Relaxed structures from a DFT study of interstitial O near the interface of SiO2 on Si0.75Ge0.25(001) strained to Si

They can include metastable forms and reference structures, such as a clean host or a free molecule. Learned potentials proposed many of the starting structures, and made any amorphous part.

A periodic cell (Ge20H6O70Si113, charge +2), relaxed in r2SCAN:
209
Lattice="10.8886 0 0 0 10.8886 0 0.5327 0.1803 30.2467" pbc="T T T"
O 2.804 8.196 0.14
O 8.333 2.703 0.239
Si 4.397 4.098 0.624
Si 1.644 7.102 0.557
Si 3.927 9.319 0.59
Si 1.262 1.283 0.693
Si 7.252 1.566 0.74
Si 7.434 7.364 0.705
Si 9.124 9.09 0.687
Si 9.447 3.781 0.801
Si 2.799 5.408 1.817
Si 2.812 0.031 1.94
Si 8.302 5.516 1.927
Si 0.073 8.195 1.933
Si 5.572 8.191 1.902
Si 5.674 2.752 2.042
Si 8.292 10.831 2.06
Si 0.053 2.623 2.162
Si 4.19 6.767 3.209
Si 4.202 1.383 3.288
Si 1.495 4.078 3.292
Si 9.683 6.79 3.329
Si 1.454 9.539 3.294
Si 6.99 4.14 3.356
Si 6.843 9.536 3.361
Si 9.61 1.268 3.467
Si 2.85 8.15 4.615
Si 2.861 2.742 4.671
Si 8.295 2.734 4.741
Ge 0.118 5.4 4.725
Ge 5.514 5.43 4.7
Si 8.278 8.164 4.667
Ge 5.492 10.887 4.75
Ge 0.106 10.797 4.802
Ge 1.501 1.373 6.091
Ge 6.912 1.383 6.125
Si 9.646 4.035 6.128
Si 4.175 4.057 6.104
Ge 1.514 6.814 6.085
Ge 6.923 6.816 6.089
Si 9.591 9.447 6.139
Si 4.136 9.475 6.087
Si 5.525 2.727 7.504
Si 10.992 2.691 7.505
Si 2.842 5.413 7.491
Si 8.274 5.398 7.464
Si 10.981 8.124 7.492
Si 5.515 8.158 7.476
Si 2.817 10.844 7.475
Si 8.264 10.845 7.495
Si 4.152 1.346 8.808
Si 9.62 1.32 8.846
Si 1.486 4.033 8.835
Si 6.924 4.055 8.84
Si 4.177 6.795 8.847
Si 9.617 6.752 8.821
Si 1.454 9.488 8.831
Si 6.885 9.492 8.835
Si 2.844 2.694 10.214
Si 8.275 2.688 10.207
Ge 5.538 5.4 10.233
Ge 10.956 5.351 10.205
Si 8.258 8.115 10.163
Si 2.82 8.164 10.206
Ge 5.473 10.856 10.205
Ge 10.966 10.82 10.251
Ge 1.505 1.329 11.635
Ge 6.865 1.359 11.592
Si 4.186 4.017 11.62
Si 9.624 3.983 11.626
Ge 1.476 6.747 11.576
Ge 6.937 6.789 11.639
Si 9.564 9.417 11.583
Si 4.114 9.521 11.626
Si 10.92 8.051 12.935
Si 5.494 8.177 12.94
Si 8.175 10.773 12.899
Si 11.002 2.66 13.012
Si 8.281 5.329 12.992
Si 2.844 5.377 12.963
Si 5.522 2.716 13.053
Si 2.82 10.861 13.095
Si 9.528 1.242 14.196
Si 1.513 4.036 14.347
Si 4.192 6.799 14.28
Si 1.379 9.382 14.289
Si 6.796 9.513 14.344
Si 6.928 4.048 14.413
Si 9.652 6.64 14.361
Si 4.214 1.371 14.47
Si 8.248 8.102 15.524
Si 10.612 10.508 15.47
Si 2.766 8.084 15.644
Si 8.308 2.587 15.663
Ge 5.724 5.68 15.71
Si 2.977 2.875 15.807
Ge 11.04 5.33 15.824
Ge 5.56 10.889 15.914
O 9.439 9.36 16.173
O 11.165 0.282 16.829
O 2.146 2.094 17.004
Si 10.017 3.499 16.953
Si 3.903 9.554 17.025
Si 4.134 4.576 17.059
Si 1.738 6.569 17.106
Si 7.231 1.206 17.219
Si 0.625 1.75 17.459
O 2.919 5.542 17.596
Ge 7.246 7.642 17.727
H 2.937 10.464 17.697
Si 8.806 9.485 17.814
O 8.303 0.128 17.889
H 9.539 3.89 18.294
O 6.754 2.171 18.431
O 4.921 4.035 18.363
O 1.112 7.292 18.424
Si 5.286 8.665 18.636
O 10.033 9.048 18.755
O 0.528 1.468 19.02
Si 6.261 3.551 19.124
O 7.447 4.678 19.093
O 9.704 6.405 19.285
Si 10.732 7.673 19.346
O 5.753 10.02 19.437
Si 8.094 6.136 19.463
O 4.791 7.574 19.752
Si 10.981 1.275 20.547
O 5.826 3.241 20.628
O 9.368 1.121 20.741
O 11.211 8.098 20.821
O 7.843 6.403 21.04
Si 5.609 10.472 20.999
O 4.698 0.893 21.135
O 0.765 10.777 21.076
O 0.597 2.606 21.27
O 3.243 3.028 21.269
Si 4.579 7.696 21.375
Si 4.722 2.462 21.527
O 7.087 10.797 21.524
O 3.069 7.251 21.718
Si 11.017 9.439 21.736
O 1.582 4.979 21.799
O 4.901 9.236 21.777
Si 8.624 0.198 21.861
O 9.416 9.67 21.911
Si 1.818 3.367 21.984
O 5.571 6.716 22.171
Si 7.063 6.182 22.457
Si 2.39 6.1 22.637
O 7.067 4.623 22.902
O 5.234 2.667 23.044
O 0.832 9.208 23.159
O 8.726 0.948 23.274
O 3.573 5.291 23.392
O 1.752 2.823 23.493
O 7.699 7.065 23.648
O 1.471 6.752 23.78
Si 6.277 3.586 23.879
H 2.249 3.255 24.196
Si 0.71 8.071 24.301
O 10.067 7.679 24.516
Si 8.114 1.225 24.735
O 7.264 2.602 24.689
Si 3.998 5.168 24.939
O 5.448 4.464 24.96
Si 8.604 7.248 24.978
O 7.192 10.837 25.163
O 2.847 4.218 25.588
O 4.053 6.62 25.619
O 9.363 1.432 25.738
O 1.327 8.611 25.672
O 8.668 5.824 25.765
O 8.034 8.424 25.942
O 5.494 8.836 25.956
H 2.832 10.618 26.072
Si 6.924 9.584 26.162
O 0.777 2.724 26.377
Si 4.586 7.704 26.694
Si 2.186 9.478 26.729
Si 2.054 3.587 26.848
Si 10.181 2.252 26.856
O 9.362 3.612 27.204
Si 8.953 5.183 27.222
O 3.32 8.473 27.347
O 3.098 2.616 27.604
O 5.254 4.181 27.674
O 6.951 10.204 27.665
O 1.638 4.816 27.801
O 5.441 6.865 27.8
O 10.165 6.04 27.912
O 1.189 10.031 27.881
O 5.378 1.47 27.952
O 10.372 1.22 28.102
O 7.603 5.324 28.095
Si 4.557 2.828 28.251
Si 6.022 5.455 28.346
Si 6.151 0.255 28.701
Si 0.572 5.552 28.753
Si 11.016 10.8 28.816
O 9.898 9.746 29.364
O 1.361 6.766 29.478
H 7.679 7.314 29.52
O 5.09 10.22 29.514
O 7.209 0.951 29.697
O 4.412 3.099 29.849
O 10.927 4.476 29.834
H 2.313 2.36 29.906
O 5.76 5.366 29.956
O 0.842 0.361 30.198

A periodic cell (Ge20H6O70Si113, charge +1, net moment 1 μB), relaxed in r2SCAN:
209
Lattice="10.8886 0 0 0 10.8886 0 0.5327 0.1803 30.2467" pbc="T T T"
O 2.813 8.216 0.136
O 8.331 2.726 0.234
Si 4.406 4.113 0.643
Si 1.654 7.123 0.574
Si 3.935 9.338 0.605
Si 1.285 1.306 0.707
Si 7.452 7.396 0.732
Si 9.145 9.113 0.726
Si 7.259 1.583 0.756
Si 9.442 3.803 0.811
Si 2.808 5.43 1.819
Si 2.835 0.059 1.947
Si 8.318 5.543 1.937
Si 0.097 8.22 1.947
Si 5.582 8.222 1.91
Si 5.692 2.778 2.051
Si 8.303 10.863 2.073
Si 0.053 2.646 2.156
Si 4.205 6.792 3.221
Si 4.22 1.413 3.304
Si 1.502 4.097 3.296
Si 9.7 6.818 3.344
Si 1.476 9.573 3.312
Si 7.007 4.171 3.373
Si 6.853 9.566 3.374
Si 9.623 1.3 3.485
Si 2.874 8.188 4.615
Si 2.876 2.775 4.672
Si 8.317 2.773 4.746
Ge 0.136 5.428 4.731
Ge 5.533 5.465 4.704
Si 8.295 8.199 4.667
Ge 5.511 0.031 4.759
Ge 0.133 10.844 4.801
Ge 1.526 1.413 6.114
Ge 6.933 1.424 6.132
Si 4.189 4.093 6.106
Si 9.664 4.073 6.146
Ge 1.535 6.852 6.087
Ge 6.944 6.854 6.102
Si 4.156 9.51 6.104
Si 9.613 9.495 6.13
Si 11.018 2.738 7.517
Si 5.542 2.771 7.494
Si 8.299 5.444 7.476
Si 2.866 5.456 7.485
Si 5.545 8.202 7.486
Si 11.001 8.178 7.472
Si 2.846 10.885 7.49
Si 8.3 10.893 7.485
Si 4.187 1.395 8.821
Si 1.513 4.088 8.846
Si 6.937 4.093 8.842
Si 9.646 6.823 8.816
Si 1.474 9.524 8.836
Si 6.93 9.545 8.835
Si 9.643 1.367 8.857
Si 4.199 6.831 8.853
Si 8.29 2.739 10.205
Si 2.878 2.75 10.218
Ge 5.558 5.441 10.236
Ge 11.003 5.451 10.196
Si 2.842 8.197 10.209
Si 8.293 8.174 10.175
Ge 5.546 10.922 10.197
Ge 10.993 10.862 10.248
Ge 1.532 1.377 11.625
Ge 6.904 1.419 11.645
Si 4.207 4.074 11.645
Si 9.632 4.094 11.566
Ge 1.507 6.813 11.636
Ge 6.957 6.838 11.635
Si 9.601 9.475 11.607
Si 4.186 9.56 11.574
Si 11.016 2.792 12.912
Si 5.53 8.232 12.938
Si 8.224 10.817 12.944
Si 2.895 5.434 13.024
Si 8.294 5.391 12.992
Si 10.924 8.108 12.993
Si 2.91 10.891 13.026
Si 5.536 2.778 13.091
Si 9.569 1.411 14.124
Si 1.508 9.424 14.246
Si 1.524 4.05 14.342
Si 4.245 6.882 14.33
Si 9.613 6.703 14.393
Si 6.855 9.517 14.367
Si 4.218 1.39 14.477
Si 6.93 4.144 14.45
Si 0.374 0.283 15.161
Si 8.322 2.665 15.657
Si 2.812 8.148 15.698
Si 8.262 8.145 15.66
Si 2.911 2.823 15.833
Ge 11.055 5.376 15.78
Ge 5.69 5.706 15.832
Ge 5.589 10.898 15.888
O 9.444 9.222 16.172
O 10.906 0.232 16.918
O 2.063 2.005 17.045
Si 10.003 3.598 16.963
Si 4.066 4.521 17.067
Si 1.73 6.588 17.089
Si 3.952 9.613 17.088
Si 7.257 1.215 17.155
Si 0.533 1.823 17.526
Ge 6.938 7.221 17.462
Si 9.631 10.113 17.486
O 2.88 5.535 17.612
H 2.987 10.538 17.745
O 8.39 0.182 17.801
H 9.577 3.975 18.326
O 6.72 2.101 18.405
O 4.897 3.998 18.362
O 1.038 7.309 18.38
Si 5.329 8.582 18.618
O 10.041 9.172 18.71
O 0.389 1.403 19.047
Si 6.234 3.478 19.108
O 7.463 4.551 19.12
O 9.553 6.529 19.17
Si 10.645 7.733 19.263
Si 7.974 6.092 19.379
O 5.943 9.855 19.472
O 4.73 7.532 19.735
Si 10.907 1.243 20.605
O 5.785 3.171 20.608
O 9.299 1.093 20.796
O 11.122 8.082 20.762
O 4.69 0.812 21.018
O 7.757 6.365 20.971
Si 5.626 10.394 20.982
O 0.704 10.746 21.099
O 0.565 2.573 21.285
O 3.207 2.921 21.276
Si 4.528 7.657 21.352
Si 4.7 2.362 21.492
O 3.018 7.217 21.713
Si 10.959 9.386 21.725
O 7.029 10.787 21.654
O 1.578 4.923 21.789
O 4.85 9.197 21.755
Si 8.583 0.15 21.922
O 9.362 9.617 21.923
Si 1.803 3.315 21.999
O 5.52 6.686 22.16
Si 7.014 6.135 22.408
Si 2.364 6.056 22.634
O 7.001 4.572 22.848
O 5.225 2.556 23.009
O 0.807 9.132 23.124
O 8.778 0.88 23.333
O 3.554 5.254 23.383
O 1.726 2.789 23.512
O 7.674 6.994 23.608
Si 6.244 3.519 23.834
O 1.433 6.689 23.78
H 2.191 3.244 24.223
Si 0.672 8.017 24.287
O 10.023 7.644 24.481
O 7.268 2.575 24.644
Si 8.118 1.205 24.765
O 5.409 4.374 24.927
Si 3.989 5.133 24.929
Si 8.562 7.209 24.948
O 7.179 10.832 25.187
O 2.815 4.224 25.59
O 4.097 6.591 25.591
O 1.28 8.574 25.653
O 9.349 1.441 25.78
O 8.646 5.802 25.759
O 7.987 8.394 25.899
O 5.461 8.847 25.976
H 2.813 10.559 26.035
Si 6.905 9.571 26.176
O 0.773 2.735 26.413
Si 4.573 7.684 26.689
Si 2.15 9.438 26.708
Si 10.177 2.26 26.894
Si 2.059 3.594 26.877
O 9.351 3.619 27.225
Si 8.958 5.194 27.229
O 3.273 8.416 27.318
O 3.126 2.627 27.601
O 5.286 4.186 27.671
O 6.958 10.189 27.677
O 1.662 4.826 27.831
O 5.435 6.865 27.799
O 1.161 10.021 27.847
O 10.192 6.05 27.875
O 5.401 1.474 27.951
O 10.377 1.226 28.13
O 7.618 5.362 28.11
Si 4.585 2.836 28.258
Si 6.034 5.465 28.36
Si 6.165 0.257 28.715
Si 0.579 5.574 28.764
Si 11.034 10.8 28.83
O 9.917 9.761 29.393
O 1.357 6.79 29.49
H 7.706 7.349 29.543
O 5.091 10.229 29.513
O 7.221 0.957 29.707
O 10.905 4.499 29.823
H 2.33 2.399 29.929
O 4.439 3.113 29.85
O 5.767 5.38 29.963
O 0.914 0.362 30.175

A periodic cell (Ge20H6O70Si113, charge +1, net moment 1 μB), relaxed in r2SCAN:
209
Lattice="10.8886 0 0 0 10.8886 0 0.5327 0.1803 30.2467" pbc="T T T"
O 2.805 8.195 0.138
O 8.328 2.705 0.236
Si 4.392 4.1 0.645
Si 1.645 7.103 0.575
Si 3.924 9.319 0.606
Si 1.262 1.291 0.714
Si 7.436 7.371 0.721
Si 9.126 9.092 0.707
Si 7.248 1.57 0.757
Si 9.439 3.78 0.814
Si 2.792 5.408 1.82
Si 2.811 0.032 1.945
Si 8.302 5.518 1.93
Si 0.075 8.195 1.935
Si 5.567 8.194 1.907
Si 5.674 2.755 2.047
Si 8.283 10.835 2.063
Si 0.04 2.624 2.171
Si 4.189 6.763 3.219
Si 4.202 1.385 3.296
Si 1.491 4.074 3.301
Si 9.683 6.791 3.336
Si 1.451 9.54 3.307
Si 6.991 4.141 3.368
Si 6.838 9.537 3.369
Si 9.604 1.262 3.481
Si 2.848 8.15 4.608
Si 2.859 2.741 4.67
Si 8.294 2.732 4.738
Ge 0.114 5.398 4.727
Ge 5.509 5.425 4.698
Si 8.275 8.165 4.662
Ge 0.102 10.797 4.802
Ge 5.488 10.885 4.751
Ge 1.501 1.371 6.095
Ge 6.91 1.383 6.129
Si 9.642 4.03 6.132
Si 4.172 4.054 6.11
Ge 1.514 6.815 6.086
Ge 6.921 6.813 6.088
Si 9.585 9.447 6.142
Si 4.131 9.471 6.09
Si 5.52 2.723 7.497
Si 10.992 2.687 7.498
Si 2.839 5.413 7.486
Si 8.268 5.394 7.458
Si 10.973 8.121 7.482
Si 5.515 8.154 7.466
Si 2.812 10.84 7.47
Si 8.262 10.846 7.491
Si 4.15 1.341 8.805
Si 9.62 1.32 8.847
Si 1.483 4.03 8.831
Si 6.921 4.048 8.839
Si 9.613 6.747 8.815
Si 4.177 6.793 8.846
Si 1.446 9.483 8.827
Si 6.882 9.487 8.831
Si 2.841 2.69 10.202
Si 8.275 2.688 10.201
Ge 10.952 5.347 10.196
Ge 5.534 5.395 10.225
Si 8.257 8.111 10.154
Si 2.813 8.159 10.197
Ge 5.471 10.848 10.19
Ge 10.964 10.814 10.246
Ge 1.502 1.328 11.63
Ge 6.863 1.348 11.582
Si 4.177 4.013 11.612
Si 9.622 3.984 11.624
Ge 1.465 6.745 11.568
Ge 6.936 6.785 11.632
Si 9.562 9.411 11.58
Si 4.108 9.52 11.615
Si 10.913 8.043 12.936
Si 5.49 8.181 12.921
Si 8.176 10.768 12.891
Si 5.515 2.698 13.028
Si 11.002 2.661 13.005
Si 8.278 5.331 12.991
Si 2.837 5.374 12.953
Si 2.816 10.857 13.088
Si 9.531 1.235 14.189
Si 1.514 4.032 14.345
Si 4.18 6.808 14.251
Si 1.375 9.378 14.286
Si 6.799 9.503 14.337
Si 6.916 4.03 14.389
Si 9.646 6.636 14.37
Si 4.212 1.364 14.464
Si 8.234 8.089 15.54
Si 10.609 10.502 15.466
Si 8.308 2.584 15.646
Si 2.767 8.08 15.636
Ge 5.696 5.65 15.655
Si 2.979 2.869 15.805
Ge 11.045 5.33 15.823
Ge 5.57 10.888 15.907
O 9.432 9.363 16.179
O 11.159 0.277 16.829
Si 10.014 3.498 16.941
O 2.141 2.088 17.001
Si 4.138 4.566 17.045
Si 3.909 9.549 17.014
Si 1.749 6.563 17.102
Si 7.245 1.211 17.215
Si 0.619 1.748 17.45
O 2.931 5.538 17.594
H 2.947 10.46 17.689
Ge 7.276 7.688 17.764
Si 8.83 9.502 17.827
O 8.323 0.146 17.9
H 9.534 3.884 18.284
O 6.775 2.186 18.427
O 4.939 4.047 18.355
O 1.134 7.287 18.429
Si 5.29 8.671 18.63
O 10.077 9.07 18.752
O 0.526 1.473 19.016
Si 6.278 3.565 19.115
O 7.458 4.699 19.099
O 9.72 6.423 19.295
Si 10.755 7.686 19.342
O 5.737 10.035 19.434
Si 8.107 6.157 19.47
O 4.795 7.586 19.756
Si 10.987 1.287 20.544
O 5.839 3.25 20.621
O 9.375 1.138 20.749
O 11.229 8.109 20.823
Si 5.609 10.484 20.994
O 4.7 0.906 21.138
O 7.861 6.407 21.054
O 0.77 10.79 21.08
O 0.611 2.617 21.264
O 3.254 3.046 21.26
Si 4.588 7.707 21.376
Si 4.732 2.477 21.519
O 7.091 10.808 21.512
O 3.078 7.264 21.727
Si 11.022 9.449 21.733
O 1.591 4.991 21.802
O 4.909 9.248 21.781
Si 8.626 0.206 21.858
O 9.42 9.678 21.9
Si 1.83 3.379 21.98
O 5.581 6.727 22.171
Si 7.072 6.192 22.464
Si 2.396 6.113 22.643
O 7.07 4.634 22.913
O 5.239 2.679 23.038
O 0.827 9.221 23.162
O 8.722 0.944 23.278
O 3.576 5.303 23.401
O 1.769 2.828 23.486
O 7.702 7.075 23.658
O 1.47 6.765 23.779
Si 6.277 3.593 23.884
H 2.242 3.271 24.199
Si 0.71 8.084 24.305
O 10.068 7.689 24.525
Si 8.113 1.226 24.74
O 7.263 2.604 24.688
Si 3.996 5.171 24.949
O 5.443 4.462 24.966
Si 8.606 7.256 24.991
O 7.19 10.84 25.169
O 2.837 4.225 25.589
O 4.056 6.624 25.627
O 9.366 1.438 25.735
O 1.335 8.625 25.67
O 8.67 5.832 25.774
O 8.036 8.434 25.951
O 5.495 8.837 25.965
H 2.841 10.624 26.09
Si 6.922 9.591 26.176
O 0.775 2.729 26.381
Si 4.587 7.706 26.707
Si 2.186 9.485 26.742
Si 10.179 2.253 26.863
Si 2.052 3.592 26.858
O 9.356 3.614 27.2
Si 8.953 5.186 27.233
O 3.317 8.473 27.352
O 3.101 2.621 27.603
O 5.254 4.184 27.678
O 6.947 10.213 27.673
O 1.636 4.821 27.807
O 5.443 6.866 27.807
O 10.168 6.039 27.916
O 1.18 10.034 27.882
O 5.372 1.471 27.958
O 10.366 1.217 28.1
O 7.601 5.326 28.099
Si 4.557 2.832 28.263
Si 6.021 5.454 28.361
Si 6.145 0.259 28.718
Si 0.571 5.552 28.771
Si 11.013 10.803 28.829
O 9.898 9.749 29.376
O 1.359 6.766 29.489
H 7.684 7.322 29.534
O 5.086 10.218 29.52
O 7.204 0.96 29.703
O 10.92 4.468 29.835
H 2.315 2.373 29.93
O 4.411 3.106 29.854
O 5.758 5.366 29.965
O 0.849 0.374 30.195

A periodic cell (Ge20H6O70Si113, charge +2), relaxed in r2SCAN:
209
Lattice="10.8886 0 0 0 10.8886 0 0.5327 0.1803 30.2467" pbc="T T T"
O 2.82 8.218 0.138
O 8.338 2.727 0.236
Si 4.41 4.119 0.637
Si 1.66 7.126 0.572
Si 3.942 9.339 0.602
Si 1.285 1.306 0.703
Si 7.454 7.393 0.73
Si 9.146 9.112 0.722
Si 7.265 1.584 0.752
Si 9.449 3.803 0.813
Si 2.812 5.432 1.818
Si 2.836 0.059 1.944
Si 8.321 5.542 1.938
Si 0.099 8.221 1.944
Si 5.585 8.22 1.91
Si 5.695 2.779 2.044
Si 8.305 10.862 2.071
Si 0.058 2.644 2.16
Si 4.207 6.791 3.221
Si 4.222 1.415 3.297
Si 1.507 4.099 3.295
Si 9.703 6.819 3.341
Si 1.477 9.573 3.31
Si 7.008 4.169 3.372
Si 6.856 9.566 3.372
Si 9.625 1.295 3.485
Si 2.874 8.186 4.613
Si 2.881 2.776 4.669
Si 8.318 2.769 4.743
Ge 0.138 5.427 4.727
Ge 5.533 5.461 4.705
Si 8.297 8.199 4.666
Ge 5.51 0.031 4.753
Ge 0.13 10.836 4.806
Ge 1.526 1.413 6.106
Ge 6.932 1.42 6.129
Si 4.191 4.091 6.112
Si 9.665 4.071 6.14
Ge 1.535 6.85 6.084
Ge 6.946 6.853 6.098
Si 4.157 9.51 6.098
Si 9.609 9.487 6.141
Si 11.019 2.736 7.51
Si 5.545 2.765 7.497
Si 8.299 5.441 7.471
Si 2.863 5.456 7.488
Si 5.544 8.201 7.479
Si 10.999 8.163 7.479
Si 2.844 10.884 7.481
Si 8.29 10.89 7.491
Si 4.182 1.389 8.818
Si 9.641 1.369 8.849
Si 1.509 4.084 8.847
Si 6.942 4.093 8.84
Si 4.201 6.835 8.849
Si 9.645 6.803 8.828
Si 1.473 9.521 8.827
Si 6.918 9.54 8.842
Si 2.878 2.749 10.213
Si 8.299 2.744 10.205
Ge 5.557 5.44 10.229
Ge 10.992 5.42 10.22
Si 2.844 8.204 10.203
Si 8.286 8.161 10.171
Ge 5.518 10.909 10.208
Ge 10.988 10.858 10.235
Ge 1.525 1.372 11.609
Ge 6.889 1.43 11.615
Si 4.206 4.075 11.637
Si 9.632 4.061 11.619
Ge 1.518 6.806 11.614
Ge 6.954 6.83 11.637
Si 9.596 9.471 11.591
Si 4.157 9.557 11.609
Si 5.521 8.219 12.941
Si 8.203 10.825 12.903
Si 11.04 2.745 12.956
Si 2.902 5.442 13.015
Si 8.291 5.395 13.014
Si 10.941 8.111 12.966
Si 2.879 10.923 13.05
Si 5.55 2.791 13.077
Si 9.554 1.369 14.15
Si 1.532 4.071 14.338
Si 4.251 6.871 14.342
Si 1.506 9.424 14.273
Si 6.834 9.542 14.346
Si 9.646 6.714 14.388
Si 4.236 1.41 14.457
Si 6.932 4.139 14.467
Si 10.674 10.572 15.249
Si 8.251 8.156 15.602
Si 8.299 2.631 15.678
Si 2.803 8.12 15.709
Si 2.923 2.832 15.793
Ge 11.048 5.364 15.796
Ge 5.708 5.713 15.856
Ge 5.553 10.891 15.888
O 9.508 9.429 16.06
O 1.986 1.88 16.827
O 10.831 0.207 16.946
Si 9.985 3.581 16.969
Si 4.064 4.517 17.094
Si 1.724 6.569 17.105
Si 3.933 9.593 17.095
Si 7.191 1.209 17.176
Si 0.522 1.803 17.483
Ge 6.989 7.261 17.491
O 2.87 5.519 17.632
Si 9.566 10.133 17.588
H 2.972 10.513 17.764
O 8.29 0.134 17.853
H 9.57 3.935 18.34
O 6.685 2.101 18.425
O 4.872 3.989 18.396
O 1.04 7.307 18.39
Si 5.34 8.604 18.629
O 9.943 9.05 18.664
O 0.447 1.39 19.012
Si 6.216 3.48 19.136
O 7.443 4.555 19.102
O 9.589 6.443 19.203
Si 10.645 7.67 19.29
Si 7.993 6.069 19.405
O 5.916 9.904 19.455
O 4.782 7.535 19.742
Si 10.946 1.26 20.58
O 5.799 3.183 20.641
O 9.335 1.11 20.755
O 11.113 8.104 20.758
O 4.683 0.832 21.042
O 7.767 6.352 20.984
Si 5.632 10.424 20.983
O 0.726 10.754 21.071
O 0.596 2.603 21.232
O 3.223 2.953 21.294
Si 4.56 7.667 21.363
Si 4.705 2.379 21.527
O 7.052 10.828 21.604
O 3.045 7.235 21.703
Si 10.969 9.412 21.729
O 1.588 4.959 21.77
O 4.887 9.209 21.753
Si 8.6 0.195 21.901
O 9.375 9.658 21.913
Si 1.807 3.352 21.991
O 5.542 6.693 22.175
Si 7.031 6.134 22.434
Si 2.381 6.079 22.63
O 7.013 4.573 22.868
O 5.233 2.562 23.04
O 0.818 9.157 23.12
O 8.773 0.94 23.303
O 3.559 5.264 23.38
O 1.685 2.826 23.498
O 7.704 7.004 23.612
O 1.45 6.72 23.768
Si 6.252 3.528 23.865
H 2.143 3.268 24.223
Si 0.691 8.042 24.291
O 10.044 7.666 24.486
O 7.27 2.583 24.677
Si 8.131 1.216 24.76
O 5.412 4.397 24.938
Si 3.985 5.146 24.932
Si 8.587 7.218 24.959
O 7.208 10.825 25.161
O 2.81 4.23 25.581
O 4.087 6.606 25.588
O 1.309 8.606 25.646
O 9.371 1.438 25.764
O 8.671 5.806 25.758
O 8.005 8.398 25.908
O 5.478 8.848 25.959
H 2.831 10.592 26.06
Si 6.918 9.576 26.166
O 0.781 2.736 26.408
Si 4.583 7.695 26.684
Si 2.171 9.461 26.718
Si 10.186 2.259 26.889
Si 2.063 3.596 26.875
O 9.356 3.616 27.219
Si 8.967 5.192 27.23
O 3.294 8.436 27.321
O 3.132 2.63 27.595
O 5.289 4.189 27.67
O 6.963 10.204 27.663
O 1.669 4.825 27.833
O 5.445 6.869 27.788
O 10.198 6.046 27.883
O 1.171 10.023 27.858
O 5.405 1.479 27.954
O 10.38 1.224 28.125
O 7.623 5.361 28.103
Si 4.588 2.84 28.257
Si 6.039 5.469 28.354
Si 6.172 0.261 28.711
Si 0.587 5.572 28.768
Si 11.034 10.801 28.831
O 9.917 9.759 29.391
O 1.365 6.791 29.491
H 7.706 7.345 29.542
O 5.105 10.228 29.513
O 7.23 0.957 29.704
O 4.436 3.12 29.849
O 10.918 4.5 29.833
H 2.33 2.395 29.922
O 5.771 5.387 29.958
O 0.902 0.365 30.183
